Relaxed structures from a DFT study of a free-standing (010) film of 6 cation layers cut from polar orthorhombic (Pca21) HfO2; polar axis c, with 2 NH3 taken up on each face per 26 Å² cell

They can include metastable forms, forms that only their symmetry keeps from distorting, and reference structures, such as a clean host or a free molecule. Many lattices were held, and may come from another functional. Learned potentials proposed many of the starting structures, and made any amorphous part.

A film (12 H, 12 Hf, 4 N and 24 O atoms), relaxed in r2SCAN+rVV10:
52
Lattice="5.0381 0 0 0 5.2247 0 0 0 31.8" pbc="T T F"
H 4.133 2.745 6.999
H 1.615 5.073 6.999
H 2.149 3.659 7.744
H 4.669 4.16 7.742
N 4.589 3.145 7.809
N 2.07 4.674 7.81
H 0.475 2.697 7.928
H 2.995 5.121 7.929
O 4.475 0.672 8.81
O 1.955 1.924 8.811
Hf 1.19 0.287 9.786
Hf 3.709 2.308 9.786
O 5.016 3.813 10.636
O 2.497 4.008 10.636
O 2.498 1.265 11.197
O 5.017 1.33 11.197
Hf 1.255 2.817 12.053
Hf 3.774 5.005 12.053
O 3.129 3.267 13.005
O 0.61 4.554 13.005
O 3.15 0.648 13.794
O 0.631 1.948 13.794
Hf 1.279 0.178 14.742
Hf 3.798 2.419 14.743
O 0.012 3.852 15.68
O 2.531 3.97 15.68
O 0.012 1.239 16.119
O 2.531 1.358 16.119
Hf 1.279 2.791 17.057
Hf 3.798 5.031 17.057
O 3.15 3.261 18.006
O 0.631 4.561 18.006
O 3.129 0.655 18.794
O 0.61 1.942 18.794
Hf 1.255 0.205 19.746
Hf 3.774 2.393 19.746
O 2.498 3.878 20.603
O 5.017 3.943 20.603
O 5.015 1.202 21.164
O 2.497 1.396 21.164
Hf 1.19 2.9 22.014
Hf 3.709 4.921 22.014
O 4.475 3.285 22.989
O 1.955 4.537 22.989
H 0.475 0.086 23.872
H 2.995 2.509 23.871
N 4.589 0.533 23.991
N 2.07 2.062 23.99
H 2.149 1.048 24.056
H 4.668 1.548 24.058
H 4.133 0.134 24.801
H 1.615 2.462 24.801

A film (12 H, 12 Hf, 4 N and 24 O atoms), relaxed in r2SCAN+rVV10:
52
Lattice="5.0381 0 0 0 5.2247 0 0 0 31.8" pbc="T T F"
H 1.55 0.121 7.024
H 4.461 2.601 7.046
H 2.184 3.873 7.449
H 4.621 4.136 7.648
N 2.071 4.84 7.731
H 3.005 0.042 7.832
N 4.625 3.151 7.883
H 1.101 2.503 8.364
O 4.448 0.672 8.836
O 1.869 1.989 8.788
Hf 3.767 2.383 9.701
Hf 1.152 0.216 9.779
O 5.025 3.835 10.644
O 2.501 3.99 10.608
O 2.492 1.255 11.106
O 5.025 1.357 11.17
Hf 1.278 2.803 12.037
Hf 3.766 5.032 12.017
O 3.139 3.278 12.978
O 0.618 4.564 12.977
O 3.145 0.666 13.755
O 0.637 1.958 13.776
Hf 1.278 0.182 14.714
Hf 3.8 2.43 14.718
O 0.014 3.859 15.657
O 2.535 3.979 15.654
O 0.013 1.245 16.094
O 2.535 1.365 16.092
Hf 1.282 2.797 17.032
Hf 3.8 5.04 17.033
O 3.153 3.268 17.981
O 0.634 4.567 17.982
O 3.133 0.663 18.771
O 0.613 1.949 18.77
Hf 1.259 0.212 19.722
Hf 3.778 2.401 19.723
O 2.503 3.886 20.58
O 5.022 3.951 20.58
O 5.021 1.209 21.14
O 2.502 1.403 21.141
Hf 1.195 2.908 21.991
Hf 3.714 4.929 21.991
O 4.479 3.293 22.967
O 1.96 4.544 22.966
H 0.48 0.095 23.847
H 3 2.517 23.847
N 4.594 0.542 23.966
H 2.154 1.055 24.032
H 4.673 1.557 24.032
N 2.075 2.07 23.966
H 4.138 0.144 24.776
H 1.619 2.469 24.776
